Computed values

With r²SCAN with a full core hole, we obtain for an O atom (neighbours Ga at 1.94 Å (which has 5 O), In at 2.16 Å (5 O), In at 2.16 Å (6 O), Ga at 2.31 Å (5 O)) in amorphous InGaZnO4 (cooled at 3 K/ps) (defect-free, quenched sample 1, 1 eV broadening, energy scale calibrated to ZnO's measured peak) (remark: not checked against measurements; a learned potential made the glass) an O K-edge XANES peak height (absolute cross section, peak 1 of 3) of 0.80 Mb, an O K-edge absorption cross section at the 2nd of 3 peaks of 0.99 Mb and a peak absorption cross section σ<sub>peak</sub> at the oxygen K edge (3rd peak out of 3) of 0.37 Mb.
With transition-state theory on rev-vdW-DF2//r²SCAN+rVV10, we obtain for the reaction GeH3CH3(g) → GeH2CH3* + H* (dissociative adsorption) at the two atoms of one dimer (bare Si and bare Si) on otherwise H-saturated Si(001)(2×1) (periodic surface cell, 2.36 nm²) (remark: r2SCAN+rVV10 missed its lab check on barriers) a base-10 logarithm of the per-site rate (s⁻¹, per free site) of barrier crossing from the gas at 1 Torr and 400 °C of 2.4, a base-10 logarithm of the per-site rate (s⁻¹, per free site) of barrier crossing from the gas at 1 Torr and 600 °C of 2.2, a base-10 logarithm of the per-site rate (s⁻¹, per free site) of barrier crossing from the gas at 1 Torr and 800 °C of 2.2, a base-10 logarithm of the per-site rate (s⁻¹, per free site) of barrier crossing from the gas at 1 Torr and 1000 °C of 2.2, a log10 k (s⁻¹) for barrier crossing from the adsorbed state, 400 °C of 9.7 and a log10 k (s⁻¹) for barrier crossing from the adsorbed state, 600 °C of 10.2.
With transition-state theory on r²SCAN+rVV10, we obtain for H2O adsorbed on a full inhibitor layer of acetic acid (bound by AcOH + OH* → C2H3O2* + H2O; 3.4 per nm²) on model native oxide of W: a-WO<sub>3</sub>, 4.1 OH nm⁻² (A = 1.46 nm², P = 10 Pa) (remark: this method missed its lab check on layers' densities and losses; one patch of a glass that a learned potential made) a log10 θ<sub>mol</sub>,eq (fractional, non-reactive) at 250 °C of -4.4.
With B2GP-PLYP-D3(BJ)//ωB97X-D3(BJ), we obtain for the GeH(NH<sub>2</sub>) + H channel of gas-phase GeH<sub>2</sub>(NH<sub>2</sub>) dissociation (remark: not checked against measurements) a bond dissociation energy D_0 of 1.65 eV.
Calculations on K<sub>C</sub> in zincblende SiC (+3 charge state, excluding phonon scattering by free carriers) with r²SCAN + T-matrix and Boltzmann transport (remark: this method missed its lab check on dopants that give free carriers; the defect's scattering is probably a little low; may not be converged in the phonon mesh; rough, as it's largely extrapolated to long waves) yield a phononic thermal conductivity at 300 K with 1 × 10²¹ defects per cubic centimetre of 72.0 W/m·K.
With ωB97M-V//ωB97X-D3(BJ), we obtain for the gas-phase dissociative ionization e⁻ + W(O)Me → WMe + O⁺ + 2 e⁻ (remark: not checked against measurements) a reaction threshold energy from thermochemistry at 0 K of 21.06 eV.
Calculations on the P<sub>Si</sub>–H<sub>i</sub> complex in β-Si<sub>3</sub>N<sub>4</sub> (P6<sub>3</sub>/m, hexagonal) (total magnetization (μB): 1 for q = +1, 0 for q = 0) with r2SCAN (remark: it has rearranged away from the named sites; one charge is never the lowest (negative U); this method missed its lab check) yield an ε(1+/0) − E<sub>v</sub> of 0.69 eV and a donor ionization energy (1+/0) of 4.30 eV.
Calculations on the reaction MoOCl4* → MoOCl3* + Cl* on Mo(110) precovered with 7.1 CH3 per nm² (1.12 nm² cell) with r²SCAN+rVV10//rev-vdW-DF2 (remark: the same calculation in rev-vdW-DF2 missed its lab check on clean surfaces' barriers; the layer rearranges into a higher form than its reference, and a lower one may exist; the barrier may be too high, as the path starts above the reactants' lowest state) yield a barrier height from the adsorbed reactant to the transition state of 0.77 eV.
With r²SCAN+rVV10//rev-vdW-DF2, we obtain for splitting of chemisorbed CH<sub>3</sub>CHCHC(CH<sub>3</sub>)O into adsorbed CH<sub>3</sub>CCHC(CH<sub>3</sub>)O and a hydrogen adatom on Si-terminated CoSi<sub>2</sub>(111) (remark: not checked against measurements) a ΔE<sub>rxn</sub> (species adsorbed separately) of 0.30 eV.
Calculations on the gas-phase dissociative electron attachment e⁻ + GaF2(OH) → GaF(OH) + F⁻ with PBE0-D3(BJ)//ωB97X-D3(BJ) (remark: not checked against measurements) yield a reaction threshold energy from thermochemistry at 0 K of 1.83 eV.
With LDA, we obtain for Ruddlesden-Popper Sr3Ti2O7 with 2 Hf for Ti in 2 formula units (lowest arrangement found, stress-free, space group Cc, the ideal Ruddlesden-Popper cell's axes a ≤ b, single domain at 0 K and fixed strain) (remark: the same calculation in r2SCAN+rVV10 missed its lab check; the field probably drives it into or near another form; the cell is polar, so this may be a frozen ferroelectric's response) an ε<sub>r</sub> along b between E = −1 and +1 MV/cm of 117, an induced polarization ΔP<sub>b</sub> at 1 MV/cm (E ∥ b, polarity with the weaker response) of 4.35 μC cm⁻², an energy storage density at 1 MV/cm along b, in the stiffer direction of 2.03 J/cm³, a field-induced polarization at 1 MV/cm along b in the softer sense of 16.11 μC cm⁻² and an energy storage density at 1 MV/cm along b, in the softer direction of 8.71 J/cm³.
Calculations on the reaction O-H* + Ru(EtCp)2 → O-Ru(EtCp)* + EtCpH (Ru(EtCp)2 = bis(ethylcyclopentadienyl)ruthenium) at a full inhibitor layer of acetic acid (bound by AcOH + OH* → C2H3O2* + H2O; 0.7 per nm²) on methylated amorphous SiO<sub>2</sub> with 2.8 Si-CH<sub>3</sub>/nm² and 1.4 OH/nm² (model of SiOCH) (simulation cell cross-section 1.45 nm²) with rev-vdW-DF2//r²SCAN+rVV10 (remark: not checked against measurements; one patch of a glass that a learned potential made; the slab may have a lower form) yield an E<sub>TS</sub> relative to the separated reactants of 1.74 eV, an energy barrier with respect to the adsorbed state of 2.36 eV, a TS energy on the inhibited surface relative to that on the uninhibited surface, each at its best site of 0.54 eV, a ΔE, separated reactants → adsorbed products of 1.00 eV and a reaction energy from the separated reactants to the separated products of 2.48 eV.
Calculations on the reaction O-H* + Ru(EtCp)2 → O-Ru(EtCp)* + EtCpH (Ru(EtCp)2 = bis(ethylcyclopentadienyl)ruthenium) at a full inhibitor layer of acetylacetone (enol) (bound by Hacac + OH* → C5H7O2* + H2O; 3.6 per nm²) on amorphous Al<sub>2</sub>O<sub>3</sub> with 7.2×10¹⁴ OH/cm² (simulation cell cross-section 1.11 nm²) with rev-vdW-DF2//r²SCAN+rVV10 (remark: not checked against measurements; crowded by its periodic images; from a constrained structure, not a true saddle; one patch of a glass that a learned potential made; the slab has a lower form) yield an energy barrier with respect to the adsorbed state of 4.70 eV.
With HSE06 at r²SCAN's lattice, we obtain for interstitial C in wurtzite AlN (P63mc) (charge -2, Cs symmetry, local vibrational mode: the highest of 2) a vibrational frequency in the harmonic approximation of 1180 cm⁻¹.
With DLPNO-CCSD(T)/CBS//B3LYP-D4 plus ωB97M-V/SMD solvation, we obtain for the aqueous cleavage of the Si-Si bond of Si(OH)3-SiH3 (a cluster model of silicon) by water (3 further explicit waters, in pure water, an alternative to the lowest path found, associative path) (remark: this method missed its lab check) a Gibbs free energy barrier at 25 °C (largest rise from the reactants or any preceding minimum) of 117.1 kJ mol⁻¹.
With PBEsol + defect scattering theory, we obtain for off-center H on W's site in WSi2 (I4/mmm) (remark: not checked against measurements; only the initial slope, as a whole at.% may add far less; spin-orbit coupling would change it) an isotropic average of the dilute-limit defect resistivity per at.% of 63.7 μΩ cm per at.%.
Calculations on an Al atom (bonded to 3 C, and to 3 Cu of the surface) of intact adsorbed AlEt3 on uncovered (111) face of copper (coverage 1.14 × 10¹⁴ cm⁻²) with r²SCAN ΔSCF on r²SCAN+rVV10 geometries (remark: its lab check passed, but had no case like this; its calibration, in a metal, may not carry over) yield an Al 2p3/2 core-level binding energy (CLBE, Fermi-level reference, aligned to one measured peak) of 72.25 eV.
Calculations on the gas-phase oxygen transfer RuOF4 + CO → RuF4 + CO2 with r²SCAN-D4 on a saddle from the learned potential OrbMol-v2 (remark: not checked against measurements; DFT didn't confirm this saddle) yield an electronic energy of the singlet transition state relative to the separated reactants of 83.7 kJ mol⁻¹ and a transition-state electronic energy relative to the separated reactants (quintet path) of 143.5 kJ/mol.
Calculations on Sb on As's site at the intrinsic stacking fault on (111) in InAs (F-43m) (charge 0) with PBEsol on rescaled r²SCAN geometries (VASP) (remark: not checked against measurements) yield a segregation energy at the site closest to the fault plane (negative = bound) of -0.007 eV.
Calculations on an O atom (bonded to 2 Ga and 1 Zn; to 3 Ga and 1 Zn without the defect; 3.50 Å from the defect) at interstitial H (charge -1; as a hydroxyl; nearest metals Ga at 2.4 Å, Zn at 2.7 Å, Ga at 2.9 Å, In at 3.1 Å and In at 3.2 Å) in amorphous In-Ga-Zn oxide (In:Ga:Zn = 1:3:2) with r2SCAN (remark: such values missed their lab check; a learned potential made the glass; metals trap two of the electrons, and in HSE06 such forms are almost never as stable as charge +1; includes a lasting rearrangement of the glass) yield a ¹⁷O quadrupole coupling C_Q (eQV_zz/h) of 3.53 MHz and a quadrupolar asymmetry parameter η<sub>Q</sub> of 0.81.
With DD-RSH-CAM, we obtain for Cl<sub>i</sub> in tellurantimony (Sb<sub>2</sub>Te<sub>3</sub>) (remark: this charge state isn't settled) a d<sub>NN</sub>(Cl–Te) at q = -1 of 3.08 angstrom.
With a collision-limit estimate on CCSD(T)//PBE0-D3(BJ), we obtain for the gas-phase reaction [GaCl2(OiPr)]2 → 2 GaCl2(OiPr) (remark: not checked against measurements) an upper bound on log10(k∞/s⁻¹) at 200 °C of -5.6, an upper bound on log10(k∞/s⁻¹) at 300 °C of -0.9 and an upper bound on log10(k∞/s⁻¹) at 400 °C of 2.4.
Calculations on Mo on In's site in zinc-blende InP (F-43m) (charge +1, 2 unpaired electrons) with HSE06 yield a Mo–P interatomic distance (4 closest P neighbours) of 2.39 angstrom and a harmonic molybdenum–phosphorus stretch constant for the 4 closest phosphorus atoms of 7.8 eV/Å².
Calculations on a surface Ir atom (bonded to 9 Ir, and to 2 C and Ir of the adsorbate; 0.3 Å above the adsorbate-free surface's top heavy atom) beside intact adsorbed (1,3-cyclohexadiene)(methylcyclopentadienyl)iridium on uncovered (111) face of iridium (coverage 0.98 × 10¹⁴ cm⁻²) with PBEsol ΔSCF on r²SCAN+rVV10 geometries (remark: its lab check passed, but had no case like this; partly dissociated, with a bond stretched by over 18%) yield an Ir 4f7/2 core-level binding energy (CLBE, Fermi-level reference, aligned to one measured peak) of 60.60 eV and an E<sub>B</sub>(Ir 4f7/2) − E<sub>B</sub>(substrate Ir 4f7/2) of -0.20 eV.